W2IrCo (space group P4/mmm), neutral Co vacancy, 32-atom cell by r2SCAN => mean outward shift of the defect site's first shell of neighbours -0.007 Å, largest shift of a host atom 0.033 Å
Cr2Ni13 (space group P-1), neutral V_Ni (site 5 of 7), 30-atom cell by r2SCAN => mean outward shift of the defect site's first shell of neighbours -0.031 Å, largest shift of a host atom 0.142 Å